Computed values

ordered Cd<sub>0.75</sub>Mg<sub>0.25</sub>S<sub>0.5</sub>Te<sub>0.5</sub> (R3m, No. 160) by PBEsol => formation enthalpy -0.6 eV atom⁻¹
PbAl2HfSe6 (R-3) by PBEsol (remark: doubtful) => m<sub>e</sub>* 0.61 m₀
ordered LuTa<sub>0.5</sub>Nb<sub>0.5</sub>O<sub>4</sub> (P2, No. 3) by EV93 (remark: doubtful) => m<sub>e</sub>* 4.08 m₀
ZnGaAlSO<sub>3</sub> (P1, No. 1) by HISS => K<sub>0</sub> 100 GPa
CuNO<sub>3</sub> (R-3c, No. 167) by PBEsol (remark: without LO-TO splitting) => maximum zone-center phonon frequency (no LO-TO splitting) 1256 cm⁻¹
Ce<sub>2</sub>Fe<sub>3</sub>CoP<sub>4</sub> (C222, No. 21) by HSE06 => formation enthalpy -0.7 eV atom⁻¹
CsRbS (P6<sub>3</sub>/mmc, No. 194) by PBEsol => theoretical smallest valence-to-conduction band gap at the same k-point 2.438 eV
Ba<sub>2</sub>MnZn<sub>2</sub>As<sub>2</sub>O<sub>2</sub> (I4/mmm, No. 139), (001) in-plane biaxial strain of +0.5% by r2SCAN => net magnetization 0.5 μ_B/atom